DFT results

| crystal | method | remark | result |
|---|---|---|---|
| one Pd atom on free-standing monolayer 1H-MoS2 with O in place of both S atoms of one column | HSE06+rVV10 on r²SCAN+rVV10 geometries | the same calculation in r2SCAN+rVV10 missed its lab check | energy at the top of the pass-through barrier, relative to the atom far from the sheet 2.95 eV; energy difference between the penetration transition state and an adatom on the pristine sheet, positive if the transition state is higher 5.10 eV |
| one Ti atom on suspended single-layer 1H-MoSe2 with a vacancy cluster of one Mo plus its six nearest-neighbour Se atoms | RPBE on r²SCAN+rVV10 geometries | the same calculation in r2SCAN+rVV10 missed its lab check; may not be converged; the empty opening is metastable | energy at the top of the pass-through barrier, relative to the atom far from the sheet -6.46 eV; energy difference between the penetration transition state and an adatom on the pristine sheet, positive if the transition state is higher -4.86 eV |
| Re (single atom) / free-standing pristine 1L InSe | HSE06+rVV10 on r²SCAN+rVV10 geometries | the same calculation in r2SCAN+rVV10 missed its lab check; may not be converged; a second code binds it more weakly | energy at the top of the pass-through barrier, relative to the atom far from the sheet -0.37 eV |
| single Sc atom on suspended graphene with one C vacancy and N substituted at all 3 rim sites | RPBE on r²SCAN+rVV10 geometries | the same calculation in r2SCAN+rVV10 missed its lab check; the saddle is unconfirmed; an electronic state is unsure | energy at the top of the pass-through barrier, relative to the atom far from the sheet -3.28 eV; energy difference between the penetration transition state and an adatom on the pristine sheet, positive if the transition state is higher -2.42 eV |
| one Li atom on free-standing monolayer 1H-MoS2 with two S vacancies, one in each face and as close as they can be | HSE06+rVV10 on r²SCAN+rVV10 geometries | the same calculation in r2SCAN+rVV10 missed its lab check; the path crosses beside the opening | energy at the top of the pass-through barrier, relative to the atom far from the sheet 1.80 eV; energy difference between the penetration transition state and an adatom on the pristine sheet, positive if the transition state is higher 3.72 eV |
| one Ni atom on free-standing pristine monolayer 1T-PtSe2 | rev-vdW-DF2 on r²SCAN+rVV10 geometries | the same calculation in r2SCAN+rVV10 missed its lab check; may not be converged | energy at the top of the pass-through barrier, relative to the atom far from the sheet -1.57 eV |
| Re single atom on pristine 1H-phase WS2 monolayer, free-standing | RPBE on r²SCAN+rVV10 geometries | the same calculation in r2SCAN+rVV10 missed its lab check; a second code binds it more weakly | energy at the top of the pass-through barrier, relative to the atom far from the sheet 2.17 eV |
| one Cu atom on free-standing 1H-MoS2 single layer with one column of S (upper and lower) substituted by O | HSE06+rVV10 on r²SCAN+rVV10 geometries | the same calculation in r2SCAN+rVV10 missed its lab check | energy at the top of the pass-through barrier, relative to the atom far from the sheet 2.49 eV; energy difference between the penetration transition state and an adatom on the pristine sheet, positive if the transition state is higher 3.86 eV |
| one Rh atom on free-standing pristine monolayer GaS | HSE06+rVV10 on r²SCAN+rVV10 geometries | the same calculation in r2SCAN+rVV10 missed its lab check; may not be converged | energy at the top of the pass-through barrier, relative to the atom far from the sheet -1.82 eV |
| one Mo atom on free-standing monolayer 1H-WSe2 with one Se vacancy in the upper face | RPBE on r²SCAN+rVV10 geometries | the same calculation in r2SCAN+rVV10 missed its lab check; the top is a crossing of two electronic states | energy at the top of the pass-through barrier, relative to the atom far from the sheet 0.39 eV; energy difference between the penetration transition state and an adatom on the pristine sheet, positive if the transition state is higher 0.64 eV |
| W single atom on freestanding graphene with a one-hexagon pore whose 6 edge atoms are singly passivated by H | RPBE on r²SCAN+rVV10 geometries | the same calculation in r2SCAN+rVV10 missed its lab check | energy at the top of the pass-through barrier, relative to the atom far from the sheet -0.15 eV; energy difference between the penetration transition state and an adatom on the pristine sheet, positive if the transition state is higher -0.09 eV |
| one Se atom on free-standing graphene with a single C vacancy | rev-vdW-DF2 on r²SCAN+rVV10 geometries | r2SCAN+rVV10 missed the one such barrier measured; partly strain, at r2SCAN+rVV10's lattice constant | ΔE from the free atom to the saddle point for through-sheet diffusion -1.75 eV |
| single Ta atom on unsupported monolayer hexagonal BN with a six-atom ring hole passivated by 6 H, one per rim atom | HSE06+rVV10 on r²SCAN+rVV10 geometries | the same calculation in r2SCAN+rVV10 missed its lab check | energy at the top of the pass-through barrier, relative to the atom far from the sheet -1.18 eV; energy difference between the penetration transition state and an adatom on the pristine sheet, positive if the transition state is higher -0.50 eV |
| Mo adatom on monolayer 1H-MoS2 (free-standing, one S vacancy in the upper face) under 4% biaxial tension | rev-vdW-DF2 on r²SCAN+rVV10 geometries | the same calculation in r2SCAN+rVV10 missed its lab check; the top is a crossing of two electronic states; a lower path may be missing | energy at the top of the pass-through barrier, relative to the atom far from the sheet -2.63 eV; energy difference between the penetration transition state and an adatom on the pristine sheet, positive if the transition state is higher -0.67 eV |
| one W atom on free-standing monolayer 1T-PtS2 with two S vacancies, one in each face and as close as they can be | rev-vdW-DF2 on r²SCAN+rVV10 geometries | the same calculation in r2SCAN+rVV10 missed its lab check; the empty opening is metastable | energy at the top of the pass-through barrier, relative to the atom far from the sheet -6.50 eV |
| one Fe atom on free-standing 1H-MoS2 single layer with one column of S (upper and lower) substituted by O | RPBE on r²SCAN+rVV10 geometries | the same calculation in r2SCAN+rVV10 missed its lab check | energy at the top of the pass-through barrier, relative to the atom far from the sheet 1.79 eV; energy difference between the penetration transition state and an adatom on the pristine sheet, positive if the transition state is higher 3.36 eV |
| single hydrogen atom on a pristine suspended graphene membrane | r²SCAN+rVV10 | r2SCAN+rVV10 missed the one such barrier measured | ΔE from the free atom to the saddle point for through-sheet diffusion 3.37 eV; energy relative to ½ H2 (at the transition state for passing through) 5.70 eV |
| single Cl atom on a pristine freestanding hexagonal SiO2 bilayer | r²SCAN+rVV10 | r2SCAN+rVV10 missed the one such barrier measured | ΔE from the free atom to the saddle point for through-sheet diffusion 0.42 eV; energy relative to ½ Cl2 (at the transition state for passing through) 1.71 eV |
| one Ir atom on free-standing monolayer 1H-WS2 with O in place of one S of the upper face | HSE06+rVV10 on r²SCAN+rVV10 geometries | the same calculation in r2SCAN+rVV10 missed its lab check | energy at the top of the pass-through barrier, relative to the atom far from the sheet 0.58 eV; energy difference between the penetration transition state and an adatom on the pristine sheet, positive if the transition state is higher 3.27 eV |
| one Mo atom on free-standing monolayer 1T-SnS2 with two S vacancies, one in each face and as close as they can be | r²SCAN+rVV10 | this method missed its lab check | energy at the top of the pass-through barrier, relative to the atom far from the sheet -3.32 eV; energy relative to bulk Mo at the transition state for passing through 2.67 eV; energy difference between the penetration transition state and an adatom on the pristine sheet, positive if the transition state is higher 0.43 eV |
| one O atom on free-standing monolayer 1H-MoS2 with O in place of one S of the upper face | RPBE-D3(0) on r²SCAN+rVV10 geometries | r2SCAN+rVV10 missed the one such barrier measured; bonds of the sheet break open; changing places with one of the sheet's atoms may be far easier; partly strain, at r2SCAN+rVV10's lattice constant | ΔE from the free atom to the saddle point for through-sheet diffusion 0.34 eV; energy relative to ½ O2 (at the transition state for passing through) 3.22 eV; energy relative to an adatom on the pristine sheet (at the transition state for passing through) 3.75 eV |
| single Ni atom on freestanding pristine monolayer 1T-PtS2 | HSE06+rVV10 on r²SCAN+rVV10 geometries | the same calculation in r2SCAN+rVV10 missed its lab check; may not be converged | energy at the top of the pass-through barrier, relative to the atom far from the sheet 0.07 eV |
| single Y atom on freestanding 1H-MoS2 monolayer with two adjacent S column vacancies (four S atoms missing) | HSE06+rVV10 on r²SCAN+rVV10 geometries | the same calculation in r2SCAN+rVV10 missed its lab check | energy at the top of the pass-through barrier, relative to the atom far from the sheet -3.81 eV; energy difference between the penetration transition state and an adatom on the pristine sheet, positive if the transition state is higher -1.22 eV |
| one iridium atom on free-standing monolayer 1H-WSe2 with oxygen in place of one selenium of the upper face | RPBE on r²SCAN+rVV10 geometries | the same calculation in r2SCAN+rVV10 missed its lab check; the saddle is unconfirmed | energy at the top of the pass-through barrier, relative to the atom far from the sheet 0.11 eV; energy difference between the penetration transition state and an adatom on the pristine sheet, positive if the transition state is higher 1.96 eV |
| one Rh atom on free-standing monolayer 1T-PtSe2 with one Se vacancy in the upper face | rev-vdW-DF2 on r²SCAN+rVV10 geometries | the same calculation in r2SCAN+rVV10 missed its lab check | energy at the top of the pass-through barrier, relative to the atom far from the sheet -2.99 eV; energy difference between the penetration transition state and an adatom on the pristine sheet, positive if the transition state is higher 0.35 eV |
| individual H atom on a suspended, defect-free single-layer h-BN membrane | r²SCAN+rVV10 | r2SCAN+rVV10 missed the one such barrier measured; bonds of the sheet break open | ΔE from the free atom to the saddle point for through-sheet diffusion 2.91 eV; energy relative to ½ H2 (at the transition state for passing through) 5.24 eV |
| Cr single atom on freestanding graphene with a one-hexagon pore whose 6 edge atoms are singly passivated by F | rev-vdW-DF2 on r²SCAN+rVV10 geometries | the same calculation in r2SCAN+rVV10 missed its lab check | energy at the top of the pass-through barrier, relative to the atom far from the sheet -0.03 eV; energy difference between the penetration transition state and an adatom on the pristine sheet, positive if the transition state is higher 0.38 eV |
| lone iridium atom on a free-standing one-layer 1T-PtSe2 membrane with two Se vacancies, one in each face and as near each other as possible | RPBE on r²SCAN+rVV10 geometries | the same calculation in r2SCAN+rVV10 missed its lab check | energy at the top of the pass-through barrier, relative to the atom far from the sheet -3.53 eV; energy difference between the penetration transition state and an adatom on the pristine sheet, positive if the transition state is higher -0.37 eV |
| lone manganese atom on a free-standing one-layer 1T-SnS2 membrane with two S vacancies, one in each face and as near each other as possible | rev-vdW-DF2 on r²SCAN+rVV10 geometries | the same calculation in r2SCAN+rVV10 missed its lab check | energy at the top of the pass-through barrier, relative to the atom far from the sheet -2.05 eV; energy difference between the penetration transition state and an adatom on the pristine sheet, positive if the transition state is higher 1.38 eV |
| single Fe atom on unsupported graphene with one V_C point defect | RPBE on r²SCAN+rVV10 geometries | the same calculation in r2SCAN+rVV10 missed its lab check; an electronic state is unsure | energy at the top of the pass-through barrier, relative to the atom far from the sheet -3.55 eV; energy difference between the penetration transition state and an adatom on the pristine sheet, positive if the transition state is higher -3.57 eV |
| one Ta atom on free-standing monolayer 1H-MoSe2 with O in place of one Se of the upper face | HSE06+rVV10 on r²SCAN+rVV10 geometries | the same calculation in r2SCAN+rVV10 missed its lab check; the atom pulls one of the sheet's from its place | energy at the top of the pass-through barrier, relative to the atom far from the sheet -3.43 eV; energy difference between the penetration transition state and an adatom on the pristine sheet, positive if the transition state is higher -1.03 eV |
| one Cu atom on free-standing monolayer 1H-MoTe2 with one Te vacancy in the upper face | rev-vdW-DF2 on r²SCAN+rVV10 geometries | the same calculation in r2SCAN+rVV10 missed its lab check; the highest hop lies on one face, not in the crossing | energy at the top of the pass-through barrier, relative to the atom far from the sheet -1.16 eV; energy difference between the penetration transition state and an adatom on the pristine sheet, positive if the transition state is higher 0.14 eV |